First-principles data

Al(iPr-amd)I adsorbed on Al/Ni-terminated NiAl(110) (iPr-amd: N,N'-diisopropylacetamidinate) was studied in RPBE//rev-vdW-DF2 (remark: the same calculation in rev-vdW-DF2 missed its lab check; a bond is so stretched that an adsorbate may be little more than its pieces; some starts fell apart, so it may be short-lived), where its formation energy relative to Al(s), CH4(g), NH3(g), HI(g) and H2(g) equals 6.04 eV.

the gas-phase reaction NbCl5(PMe3) → NbCl5 + PMe3 was studied in a collision-limit estimate on r2SCAN-D4//PBE0-D3(BJ) (remark: not checked against measurements), where its log10 k∞ (s⁻¹), upper bound, 200 °C equals 4.6, its log10 k∞ (s⁻¹), upper bound, 300 °C equals 6.9 and its log10 k∞ (s⁻¹), upper bound, 400 °C equals 8.6.

An O atom (bonded to 1 In, 1 Ga and 2 Zn; 2.58 Å from the defect) at an O vacancy holding two H (charge 0; as two H on metals; the missing O was bonded to 1 Ga and 3 Zn; nearest metals Ga at 1.8 Å, Zn at 2.0 Å, Zn at 2.2 Å, Zn at 2.2 Å and Ga at 3.0 Å) in amorphous 1:3:2 indium-gallium-zinc oxide was studied in HSE06 on r2SCAN geometries (remark: such values missed their lab check; a learned potential made the glass; the sign means little, as η is near 1), where its ¹⁷O C_Q equals 3.38 MHz.

gaseous C2HF3⁺ (doublet, cation of: trifluoroethylene) was studied in ωB97X-D3(BJ), where its C-F bond length (min.) equals 1.262 Å, its maximum bond length d_max(C–F) equals 1.273 Å, its C–H bond length equals 1.088 Å and its C–C separation equals 1.416 Å.

Within LDA, polar Pca2₁ HfO2 containing In on 6.25% of cation sites together with compensating O-site vacancies on 1.56% of O sites ((111) film at -2% biaxial strain, one quasi-random Hf30In2O63 cell) (remark: not checked against measurements) is found to have a direction-averaged clamped-strain static permittivity of 20.1, a low-frequency dielectric constant along the growth direction at constant strain of 21.3, a direction-averaged optical permittivity of 5.13, a low-frequency dielectric constant along [100], the long axis, at constant strain of 17.8, an εb at fixed strain (static) of 21.4 and a static dielectric constant along the polar c axis at fixed strain of 21.1.

L12 LuPd3 (r2SCAN structure) was studied in r2SCAN + spin-orbit coupling + Boltzmann transport with a constant mean free path (remark: not checked against measurements), where its transverse Lorentz-force magnetoresistance Δρ/ρ (mean over three axes, B × MFP = 100 T nm) equals 0.65 %, its transverse Lorentz-force magnetoresistance Δρ/ρ (mean over three axes, B × MFP = 1000 T nm) equals 24 %, its orbital LMR at B × MFP = 100 T nm (mean of three axes) equals 0.24 % and its orbital LMR at B × MFP = 1000 T nm (mean of three axes) equals 9.9 %.

Within HSE06 ΔSCF on r2SCAN+rVV10 geometries, a Cl atom (bonded to Zr; one of 4 alike) of intact adsorbed ZrCl4 on (0001) surface of α-quartz (SiO2) with 9.7 geminal silanol groups per nm² (coverage 0.70 per nm²) (remark: its lab check passed, but had no case like this) is found to have a Cl 2p3/2 core-electron binding energy (CEBE) from the adsorbate-free substrate's vacuum level on a scale anchored to one measured line of 204.19 eV.

vanadium on W's site beside a vacancy of Se in free-standing monolayer 2H-WSe2 was studied in rev-vdW-DF2 (remark: such values missed their lab check), where its E(1-/2-) - E_VBM equals 2.29 eV, its E_CBM - E(1-/2-) equals -0.69 eV and its charge-state transition energy E(-1/-2) on the absolute vacuum scale equals -3.03 eV.

The reaction Ta(NtBu)(NMe2)3 → Ta(NMe2)3* + NtBu* (Ta(NtBu)(NMe2)3 = (tert-butylimido)tris(dimethylamido)tantalum) on bare Ru(0001) surface (1.01 nm² cell, gas at 10 Pa) was studied in transition-state theory on rev-vdW-DF2//r2SCAN+rVV10 (remark: this method missed its lab check on sticking probabilities; crowded by its periodic images; the product can fall back, so it assumes a further step that takes 1 s; with estimated vibrations), where its log10 of net reaction events per site per second at 150 °C, disregarding competing reactions equals -0.4, its log10 of net reaction events per site per second at 250 °C, disregarding competing reactions equals -0.1, its log10 of net reaction events per site per second at 350 °C, disregarding competing reactions equals 0.0 and its log10 of net reaction events per site per second at 450 °C, disregarding competing reactions equals 0.2.

The reaction Mo(NMe2)4 → MoC8H24N4* (in which the surface's N-Si bond parts; Mo(NMe2)4 = tetrakis(dimethylamido)molybdenum) on amorphous Si3N4 with 4.3 NH2 and 4.3 NH per nm² (1.16 nm² cell) was studied in rev-vdW-DF2//r2SCAN+rVV10 (remark: r2SCAN+rVV10 missed its lab check on barriers; a structure isn't fully relaxed; its edge-sharing tetrahedra may be unusually reactive; one patch of a glass that a learned potential made; the adsorbed and transition states count from slightly different forms of the surface; the slab has a lower form), where its activation barrier from the adsorbed state equals 1.52 eV.

a free-standing HfO2 slab (parent phase: antipolar orthorhombic Pbca, orientation: (211), cation layers: 2) (indexed on a 10.0 × 5.2 × 5.0 Å cell, bare) was studied in PBEsol on r2SCAN+rVV10 geometries (remark: not checked against measurements), where its surface energy (mean of both faces) equals 1.3 J/m^2, its relative energy ΔE referenced to monoclinic P21/c bulk equals 946.7 meV per cation, its bulk energy difference ΔE, parent phase minus monoclinic (P21/c) phase equals 42.3 meV per cation and its magnitude of the vacuum-level step across the film equals 0.00 eV.

Within CCSD(T)//PBE0-D3(BJ), the gas-phase reaction In(OiPr)3 + H2S → In(OiPr)2(SH) + iPrOH (remark: not checked against measurements; the reactants first form a complex; the barrier from the reactants' complex may be much higher) is found to have a one-step enthalpic barrier at 298 K, measured from the isolated reactants of -39.6 kJ mol⁻¹.